amorphous In-Ga-Zn oxide (In:Ga:Zn = 1:1:4), O atom (bonded to 1 Ga and 2 Zn at 1.85 to 1.93 Å), defect-free, quenched sample 5 / r2SCAN with semicore states (remark: such values missed their lab check; a learned potential made the glass) / ¹⁷O NMR quadrupolar coupling parameter C_Q: 4.19 MHz
In-Ga-Zn oxide (amorphous, 2:3:1 metal atomic ratio), O atom (bonded to 2 In, 1 Ga and 1 Zn; to 2 In and 2 Ga without the defect; 1.54 Å from the defect) at an O vacancy (charge +2; the missing O was bonded to 2 In and 2 Zn; nearest metals In at 1.8 Å, Zn at 2.0 Å, Zn at 2.3 Å, In at 3.0 Å and Ga at 3.3 Å) / HSE06 on r2SCAN geometries (remark: such values missed their lab check; a learned potential made the glass) / ¹⁷O NMR quadrupolar coupling parameter C_Q: 1.51 MHz
amorphous In-Zn oxide (In:Zn = 5:1), O atom (bonded to 3 In; 3.06 Å from the defect) at interstitial H (charge -1; as H on metal; nearest metals In at 1.8 Å, In at 2.2 Å, In at 2.8 Å, In at 3.0 Å and In at 3.3 Å) / LAK on r2SCAN geometries (remark: such values missed their lab check; a learned potential made the glass; the structure isn't a minimum in HSE06; usually not the lowest form at this charge) / ¹⁷O NMR quadrupolar coupling parameter C_Q: 3.72 MHz
indium gallium oxide (amorphous, 1 In per 2 Ga), O atom (bonded to 2 In and 1 Ga at 1.82 to 2.24 Å), defect-free, melt-quenched sample 3 / LAK on r2SCAN geometries (remark: such values missed their lab check; a learned potential made the glass) / ¹⁷O NMR quadrupolar coupling parameter C_Q: 5.09 MHz
InGaZnO₄ in the amorphous phase, O atom (bonded to 2 In and 2 Ga; 2.80 Å from the defect) at an O vacancy with one H 4.1 Å away (charge -1; as H on metal; the missing O was bonded to 2 Ga and 1 Zn; the metals nearest to the vacant site are In at 2.0 Å, In at 2.1 Å, In at 2.4 Å, Ga at 2.8 Å and Ga at 3.5 Å) / LAK on r2SCAN geometries (remark: such values missed their lab check; a learned potential made the glass; it may ionize in a larger cell; metals trap two of the electrons, and in HSE06 such forms are almost never as stable as charge +1) / ¹⁷O NMR quadrupolar coupling parameter C_Q: -2.01 MHz
gallium zinc oxide (amorphous, 1 Ga per 5 Zn), O atom (bonded to 1 Ga and 2 Zn at 1.84 to 1.94 Å), defect-free, melt-quenched sample 3 / r2SCAN with semicore states (remark: such values missed their lab check; a learned potential made the glass; the sign means little, as η is near 1) / ¹⁷O NMR quadrupolar coupling parameter C_Q: -4.34 MHz
In-Ga-Zn oxide (amorphous, 1:4:1 metal atomic ratio), O atom (bonded to 3 Ga at 1.84 to 1.91 Å) (the highest in coupling of 3 such), defect-free, melt-quenched sample 4 / r2SCAN with semicore states (remark: such values missed their lab check; a learned potential made the glass) / ¹⁷O NMR quadrupolar coupling parameter C_Q: 6.44 MHz
indium zinc oxide (amorphous, 1 In per 5 Zn), O atom (bonded to 1 In and 3 Zn at 1.93 to 2.29 Å) (the higher in coupling of 2 such), defect-free, melt-quenched sample 3 / LAK on r2SCAN geometries (remark: such values missed their lab check; a learned potential made the glass) / ¹⁷O NMR quadrupolar coupling parameter C_Q: 1.98 MHz
gallium zinc oxide (amorphous, 5 Ga per 1 Zn), O atom (bonded to 1 Ga and 2 Zn; 2.47 Å from the defect) at interstitial H (charge -1; as H on metal; nearest metals Ga at 1.6 Å, Zn at 2.0 Å, Ga at 3.1 Å, Zn at 3.1 Å and Zn at 3.2 Å) / r2SCAN (remark: such values missed their lab check; a learned potential made the glass; usually not the lowest form at this charge; includes a lasting rearrangement of the glass) / ¹⁷O NMR quadrupolar coupling parameter C_Q: 5.38 MHz / EFG asymmetry parameter η: 0.46
indium gallium oxide (amorphous, 1 In per 1 Ga), O atom (bonded to 2 In and 1 Ga at 1.81 to 2.10 Å), defect-free, melt-quenched sample 7 / r2SCAN with semicore states (remark: such values missed their lab check; a learned potential made the glass) / ¹⁷O NMR quadrupolar coupling parameter C_Q: 4.95 MHz
In-Ga-Zn oxide (amorphous, 1:3:6 metal atomic ratio), O atom (bonded to 2 Ga and 2 Zn at 1.86 to 2.16 Å), defect-free, melt-quenched sample 5 / r2SCAN with semicore states (remark: such values missed their lab check; a learned potential made the glass) / ¹⁷O NMR quadrupolar coupling parameter C_Q: 4.34 MHz
In-Ga-Zn oxide (amorphous, 3:2:1 metal atomic ratio), O atom (bonded to 2 In and 1 Ga; 2.84 Å from the defect) at an O vacancy holding two H (charge +2; as one H on metal and a hydroxyl; the missing O was bonded to 2 In and 2 Ga; nearest metals Ga at 1.7 Å, In at 2.3 Å, In at 2.4 Å, Ga at 2.6 Å and In at 3.5 Å) / HSE06 on r2SCAN geometries (remark: such values missed their lab check; a learned potential made the glass) / ¹⁷O NMR quadrupolar coupling parameter C_Q: 5.98 MHz